compound	symmetry	case	theory	remark	result
cluster of 3 In atoms on Ta(110)	-	minimum-energy configuration found, non-reacted with the surface	r2SCAN+rVV10	this method missed its lab check	binding energy per atom relative to isolated adatoms (positive = bound) 0.17 eV; single-atom removal energy, referenced to an isolated adatom on the surface 0.35 eV; per-atom atomisation energy of the adsorbed cluster into gas-phase atoms, leaving the clean slab 3.35 eV
MoP	P-6m2	Co on P's site	optB86b-vdW on r2SCAN geometries	not checked against measurements	Co impurity formation energy, referenced to bulk Co and bulk P 3.04 eV